Compound & Space group & Case & Functional & Remark & Result \\
\hline
an extra Ga atom in amorphous W4N & - & relaxed from the largest voids, mean over sites & RPBE on r2SCAN geometries & not checked against measurements; a learned potential made the glass; the glass settled further at some sites & incorporation energy with respect to bulk Ga 0.83 eV \\
cubic purple plague (AuAl2) & Fm-3m, no. 225 & Ge incorporated on the Al sublattice, rich limits set by the pure elements or spontaneous vacancies, ignoring other compounds & PBEsol on r2SCAN geometries & not checked against measurements & Ge impurity formation energy in the Au-rich limit, referenced to bulk Ge 0.14 eV; Ge impurity formation energy in the Al-rich limit, referenced to bulk Ge 0.82 eV \\
hexagonal tantalum diboride (TaB2) & P6/mmm, no. 191 & Zn incorporated on the B sublattice & PBEsol on r2SCAN geometries & not checked against measurements & solution energy of Zn relative to bulk Zn and bulk B 2.74 eV \\
hexagonal tantalum nitride (TaN) & P-6m2, no. 187 & chlorine trapped by the nitrogen vacancy, Cl next to 6 Ta and 8 N, including the vacancy's formation, Cl taken from HCl with release of H2, removed N referred to the pure element & r²SCAN & not checked against measurements & solution energy E_sol excluding zero-point energy 6.68 eV; heat of solution with zero-point correction 6.71 eV \\
cubic hafnium nitride (HfN) & Fm-3m, no. 225 & Ca incorporated on the Hf sublattice & r²SCAN & not checked against measurements & solution energy of Ca relative to bulk Ca and bulk Hf 0.27 eV \\
tetragonal copper dialuminide (CuAl2) & I4/mcm, no. 140 & Cd incorporated on the Cu sublattice, rich limits set by the pure elements or spontaneous vacancies, ignoring other compounds & PBEsol on r2SCAN geometries & not checked against measurements & Cd impurity formation energy in the Cu-rich limit, referenced to bulk Cd 1.60 eV; Cd impurity formation energy in the Al-rich limit, referenced to bulk Cd 1.08 eV \\
hexagonal titanium (Ti) & P63/mmc, no. 194 & Fe at a substitutional site & RPBE on r2SCAN geometries & not checked against measurements & heat of solution of Fe from bulk iron 0.43 eV \\
RhAl & Pm-3m & Mo on Al's site & optB86b-vdW on r2SCAN geometries & not checked against measurements & solution energy of Mo relative to bulk Mo and bulk Al 3.60 eV \\
orthorhombic titanium monosilicide (TiSi) & Pnma, no. 62 & Ru incorporated on the Ti sublattice & r²SCAN & not checked against measurements & solution energy of Ru relative to bulk Ru and bulk Ti 1.54 eV \\
cubic RuTi & Pm-3m, no. 221 & fluorine trapped by the ruthenium vacancy, F next to 1 Ru and 4 Ti, including the vacancy's formation, F taken from F2 gas, removed Ru referred to the pure element & r²SCAN & not checked against measurements & solution energy E_sol excluding zero-point energy -0.06 eV; heat of solution with zero-point correction -0.04 eV \\
nickel interstitial in amorphous Y2Si2O7 & - & charge -1, Fermi level at mid-gap, mean over cells' lowest sites & r²SCAN & not checked against measurements; a learned potential made the glass & incorporation energy with respect to bulk Ni 3.00 eV; E_sol vs. isolated Ni atom -1.59 eV \\
an extra K atom in amorphous SnO2 & - & charge +1, Fermi level at mid-gap, mean over cells' lowest sites & r2SCAN+rVV10 on r2SCAN geometries & not checked against measurements; a learned potential made the glass & incorporation energy with respect to bulk K -3.27 eV; E_sol vs. isolated K atom -4.19 eV \\
an extra Ir atom in densified amorphous SiO2 & - & charge +1, Fermi level at mid-gap, mean over cells' lowest sites & HSE06 on r2SCAN geometries & not checked against measurements; the glass is a bond-switching model & E_sol vs. isolated Ir atom -1.11 eV \\
orthorhombic titanium disilicide (TiSi2) & Cmcm, no. 63 & B interstitial defect, most stable site, B next to 3 Si and 2 Ti, B taken from B2H6 with release of H2 & RPBE on rescaled r2SCAN geometries & not checked against measurements & solution energy E_sol excluding zero-point energy 2.31 eV; impurity solution energy after r2SCAN zero-point correction 2.01 eV \\
trigonal Ni2Al3 & P-3m1, no. 164 & Os incorporated on the Al sublattice, the lowest of the inequivalent sites, rich limits set by the pure elements or spontaneous vacancies, ignoring other compounds & PBEsol on r2SCAN geometries & not checked against measurements & Os impurity formation energy in the Ni-rich limit, referenced to bulk Os 1.38 eV; Os impurity formation energy in the Al-rich limit, referenced to bulk Os 2.42 eV \\
orthorhombic dimolybdenum carbide (Mo2C) & Pbcn, no. 60 & sulfur trapped by the carbon vacancy, S next to 6 Mo, including the vacancy's formation, S taken from H2S with release of H2, removed C referred to the pure element & PBEsol on rescaled r2SCAN geometries & not checked against measurements & solution energy E_sol excluding zero-point energy 1.99 eV; impurity solution energy after r2SCAN zero-point correction 1.93 eV \\
trigonal tantalum hemicarbide (Ta2C) & P-3m1, no. 164 & Pd incorporated on the Ta sublattice & r²SCAN & not checked against measurements & solution energy of Pd relative to bulk Pd and bulk Ta 2.74 eV \\
hexagonal zirconium diboride (ZrB2) & P6/mmm, no. 191 & Hf incorporated on the Zr sublattice, rich limits set by the pure elements or spontaneous vacancies, ignoring other compounds & optB86b-vdW on r2SCAN geometries & not checked against measurements; may not be converged with the cell's size & Hf impurity formation energy in the Zr-rich limit, referenced to bulk Hf 0.04 eV; Hf impurity formation energy in the B-rich limit, referenced to bulk Hf -3.12 eV \\
an extra Mg atom in amorphous Ta39Al14N47 & - & relaxed from the largest voids, mean over sites & PBEsol on r2SCAN geometries & not checked against measurements; a learned potential made the glass & incorporation energy with respect to bulk Mg 0.57 eV \\
hexagonal molybdenum phosphide (MoP) & P-6m2, no. 187 & Ge incorporated on the Mo sublattice & optB86b-vdW on r2SCAN geometries & not checked against measurements & solution energy of Ge relative to bulk Ge and bulk Mo 3.86 eV \\
cubic nickel disilicide (NiSi2) & Fm-3m, no. 225 & Sn incorporated on the Ni sublattice, rich limits set by the pure elements or spontaneous vacancies, ignoring other compounds & RPBE on r2SCAN geometries & not checked against measurements & Sn impurity formation energy in the Ni-rich limit, referenced to bulk Sn 4.80 eV; Sn impurity formation energy in the Si-rich limit, referenced to bulk Sn 3.86 eV \\
interstitial Nb atom in amorphous hydrogenated silicon nitride, a-SiN:H, containing 20 at.% H & - & charge 0, mean over cells' lowest sites & HSE06 on r2SCAN geometries & not checked against measurements; the glass is a bond-switching model & E_sol vs. isolated Nb atom -4.97 eV \\
cobalt interstitial in amorphous Zn2SiO4 & - & charge +2, Fermi level at mid-gap, mean over cells' lowest sites & DD-PBE0 on r2SCAN geometries & not checked against measurements; a learned potential made the glass & E_sol vs. isolated Co atom -5.64 eV \\
Ru2Al3 & I4/mmm & Bi on Ru's site, rich limits set by the pure elements or spontaneous vacancies, ignoring other compounds & RPBE on r2SCAN geometries & not checked against measurements & Bi impurity formation energy in the Ru-rich limit, referenced to bulk Bi 4.25 eV; Bi impurity formation energy in the Al-rich limit, referenced to bulk Bi 2.56 eV \\